Calculated properties

MS2 run on UAl3 (uranium trialuminide) in No. 221 (remark: in its own antiferromagnetic order) finished: net magnetization = 0.00 μB per atom
HSEsol run on tetragonal barium molybdate (remark: the highest of several in any direction) finished: LO(Γ) frequency = 949 cm^-1